First-principles data

Within RPBE on r2SCAN geometries, one impact of a neutral 25 eV Xe atom on surface obtained by adding 10.2 Cl atoms per nm² to pristine Si(100) with tilted dimers in p(2×2) order (straight down the normal, aimed 1.55 Å off the Cl atom sitting 0.7 Å below the top and 1.81 Å off the Cl atom sitting 1.9 Å below the top, slab at 0 K, at the point of strongest force on the projectile) (remark: not checked against measurements; one trajectory, not a mean) is found to have a PE vs. resting slab + distant projectile of 4.86 eV.